formula  symmetry  case  functional  result  measured
HoNi4Zn8  I4/mmm  -  r²SCAN  ρ_calc 8.64 g/cm3; formation energy ΔEcp relative to the most competing phases -4 meV/atom; Fermi-level density of states 0.50 per eV per atom  -
Ga2Ti2O7  P2/m  -  r²SCAN  ρ_calc 4.83 g/cm3; formation energy ΔEcp relative to the most competing phases 11 meV/atom; cohesive energy per atom 5.90 eV/atom  -
CuZn2AlSe4  I-4  -  r2SCAN+rVV10  ρ_calc 5.09 g/cm3; formation energy ΔEcp relative to the most competing phases 2 meV/atom; cohesive energy per atom 3.54 eV/atom  -
ScTiO  P4/nmm  -  r²SCAN  ρ_calc 4.51 g/cm3; formation energy ΔEcp relative to the most competing phases 29 meV/atom; cohesive energy per atom 5.97 eV/atom; Fermi-level density of states 0.61 per eV per atom  -
Mn12Ge5  I4/m  -  r²SCAN  ρ_calc 6.38 g/cm3; formation energy ΔEcp relative to the most competing phases 45 meV/atom; cohesive energy per atom 3.55 eV/atom; Fermi-level density of states 0.59 per eV per atom  -
Ti7Sn4  R-3m  -  r²SCAN  ρ_calc 6.37 g/cm3; formation energy ΔEcp relative to the most competing phases 30 meV/atom; cohesive energy per atom 4.52 eV/atom; Fermi-level density of states 0.54 per eV per atom  -
KAuHg  C2/m  -  r²SCAN  ρ_calc 8.69 g/cm3; formation energy ΔEcp relative to the most competing phases -3 meV/atom; cohesive energy per atom 1.91 eV/atom; Fermi-level density of states 0.26 per eV per atom  -
Y8RhPd8Bi7  F-43m  -  r²SCAN  ρ_calc 8.81 g/cm3; formation energy ΔEcp relative to the most competing phases 96 meV/atom; cohesive energy per atom 4.56 eV/atom; Fermi-level density of states 0.09 per eV per atom  -
CaMgO2  Pmmn  -  r2SCAN+rVV10  ρ_calc 3.48 g/cm3; formation energy ΔEcp relative to the most competing phases 95 meV/atom; cohesive energy per atom 5.49 eV/atom  -
delta-Ni2Al3  P-3m1  -  r²SCAN  ρ_calc 4.87 g/cm3; cohesive energy per atom 4.66 eV/atom; Fermi-level density of states 0.233 per eV per atom  density = 4.76 g/cm³ (hexagonal)
AuScO2  P6_3/mmc  -  r2SCAN+rVV10  ρ_calc 8.33 g/cm3; cohesive energy per atom 5.89 eV/atom  -
Ag8FeSb7S8  Cm  -  r2SCAN+rVV10  ρ_calc 5.44 g/cm3; formation energy ΔEcp relative to the most competing phases 162 meV/atom; cohesive energy per atom 3.14 eV/atom  -
GdBiCr2O8  I-4m2  -  r2SCAN+rVV10  ρ_calc 6.04 g/cm3; formation energy ΔEcp relative to the most competing phases 38 meV/atom; cohesive energy per atom 5.37 eV/atom  -
YSb3Se6  P2_1/m  -  r2SCAN+rVV10  ρ_calc 5.73 g/cm3; formation energy ΔEcp relative to the most competing phases 46 meV/atom; cohesive energy per atom 3.61 eV/atom  -
TiV8  I4/mmm  -  r²SCAN  ρ_calc 6.05 g/cm3; formation energy ΔEcp relative to the most competing phases 107 meV/atom; cohesive energy per atom 4.57 eV/atom; Fermi-level density of states 1.11 per eV per atom  -
CuNiPdO4  Imma  -  r²SCAN  ρ_calc 6.64 g/cm3; formation energy ΔEcp relative to the most competing phases 16 meV/atom; cohesive energy per atom 4.22 eV/atom; Fermi-level density of states 0.24 per eV per atom  -
Gd2O2Te  I4/mmm  -  r²SCAN  ρ_calc 7.95 g/cm3; formation energy ΔEcp relative to the most competing phases -146 meV/atom; cohesive energy per atom 6.39 eV/atom  -
Hf3InC2 MAX phase  -  -  r²SCAN  ρ_calc 11.74 g/cm3; cohesive energy per atom 7.05 eV/atom; Fermi-level density of states 0.232 per eV per atom  -
C-type Yb2O3  -  -  r²SCAN  ρ_calc 9.29 g/cm3; formation energy ΔEcp relative to the most competing phases -167 meV/atom; cohesive energy per atom 5.98 eV/atom  density = 9.21 g/cm³
RuNbO4  C2/m  no spin  r²SCAN  ρ_calc 6.43 g/cm3; cohesive energy per atom 6.04 eV/atom; Fermi-level density of states 0.513 per eV per atom  -
YCuS2  P3m1  -  r²SCAN  ρ_calc 4.44 g/cm3; formation energy ΔEcp relative to the most competing phases 5 meV/atom; cohesive energy per atom 5.08 eV/atom  -
Zr3GaO  Cmcm  -  r²SCAN  ρ_calc 7.04 g/cm3; formation energy ΔEcp relative to the most competing phases -2 meV/atom; cohesive energy per atom 6.05 eV/atom; Fermi-level density of states 0.47 per eV per atom  -
LaCrO3  R-3c  -  r²SCAN  ρ_calc 6.78 g/cm3; formation energy ΔEcp relative to the most competing phases -126 meV/atom; cohesive energy per atom 6.37 eV/atom  LaCrO3 (perovskite, Pnma): density = 6.74 g/cm³
BaLaAuS3  Cmcm  -  r²SCAN  ρ_calc 6.04 g/cm3; formation energy ΔEcp relative to the most competing phases 41 meV/atom; cohesive energy per atom 4.91 eV/atom  -
La3Ta2N6  I4/mmm  -  r²SCAN  ρ_calc 8.57 g/cm3; formation energy ΔEcp relative to the most competing phases -150 meV/atom; cohesive energy per atom 6.77 eV/atom; Fermi-level density of states 0.16 per eV per atom  -
Al7Ta16AsO48  Fmmm  -  r²SCAN  ρ_calc 8.36 g/cm3; formation energy ΔEcp relative to the most competing phases 122 meV/atom; cohesive energy per atom 7.02 eV/atom  -
SmYCo4  F-43m  -  r²SCAN  ρ_calc 8.41 g/cm3; formation energy ΔEcp relative to the most competing phases 74 meV/atom; Fermi-level density of states 1.04 per eV per atom  -
InAsTe3  R3m  -  r2SCAN+rVV10  ρ_calc 6.37 g/cm3; formation energy ΔEcp relative to the most competing phases 42 meV/atom; cohesive energy per atom 2.80 eV/atom  -
LuTiO3  Pnma  -  r2SCAN+U  ρ_calc 7.97 g/cm3; formation energy ΔEcp relative to the most competing phases -10 meV/atom  -
SrZnSnSe4  Ama2  -  r²SCAN  ρ_calc 4.87 g/cm3; formation energy ΔEcp relative to the most competing phases 3 meV/atom; cohesive energy per atom 3.48 eV/atom  SrZnSnSe4 (orthorhombic): density = 5.009 g/cm³ (X-ray density)
Ca2Sc2O5  C2/m  -  r²SCAN  ρ_calc 3.59 g/cm3; formation energy ΔEcp relative to the most competing phases 75 meV/atom; cohesive energy per atom 6.44 eV/atom  -
Ca7Pt24GeO48  Cmmm  -  GGA-PBEsol  ρ_calc 10.25 g/cm3; formation energy ΔEcp relative to the most competing phases 30 meV/atom; Fermi-level density of states 0.22 per eV per atom  -